Computed values

alpha-NbPd₃ ((100)-plane biaxial strain: +1.6%) was studied in r²SCAN, where its lattice parameter c equals 8.157 Å, its density ρ equals 11.05 g cm⁻³, its average nearest-neighbor distance ⟨dNN⟩ equals 2.756 Å, its minimum first-shell coordination distance d_min of Nb equals 2.756 Å, its maximum first-shell Nb–neighbour separation r_max equals 2.854 Å and its ε⊥ (normal to the (100) plane) equals -2.010 %. In the lab, unstrained NbPd3 (D022, I4/mmm) shows a = 3.895, c = 7.913 Å.